low-cristobalite SiO2(101) (single-silanol coverage: 4.9 nm⁻²), band of the Si-O stretch of OH bonded to Si (mixed with the bend of OH bonded to Si; motion of the slab's own bonds; 9 modes per cell) at the reacting site before the step O-H* + Hf(OMe)4 → O-Hf(OMe)3* + MeOH, computational cell 1.6 nm² in area / rev-vdW-DF2 (remark: such values missed their lab check in r2SCAN+rVV10) / intensity-weighted average harmonic wavenumber 900 cm-1
aminated m-HfO2(001) (bridging NH2: 3.8 nm⁻², bridging OH: 3.8 nm⁻²), band of the antisymmetric Si-C stretch of CH3 bonded to Si (mixed with the rock of CH3 bonded to Si; 2 modes per cell) at the reacting site after the step N-H* + SiMe3(NMe2) → N-SiMe3* + HNMe2, computational cell 1.1 nm² in area / GGA-PBEsol (remark: such values missed their lab check in r2SCAN+rVV10; the product may have lower forms) / intensity-weighted average harmonic wavenumber 665 cm-1
OH-terminated α-Al2O3(0001) with 15.3 bridging OH nm⁻², band of the Al-O stretch of O bonded to two Al and Ru (mixed with the bend of CH bonded to two C and Ru; one mode per cell) at the reacting site after the step O-H* + Ru(EtCp)2 → O-Ru(EtCp)* + EtCpH, computational cell 1.4 nm² in area / r2SCAN+rVV10 (remark: such values missed their lab check in r2SCAN+rVV10; the product may have lower forms) / harmonic frequency 777 cm-1
amorphous InGaZnO4 with 6.9 OH per nm², band of the rock of CH3 bonded to N (mixed with the antisymmetric N-C stretch of CH3 bonded to N; the 4th highest in wavenumber of 4 such; one mode per cell) at the reacting site before the step O-H* + O-SiMe2(NMe2)* → (O)2SiMe2* + HNMe2 (earlier: SiMe2(NMe2)2 binds at O-H and loses NMe2 as HNMe2), 1.2 nm² cell / rev-vdW-DF2 (remark: such values missed their lab check in r2SCAN+rVV10; one small patch, and a learned potential made the glass) / harmonic frequency 1038 cm-1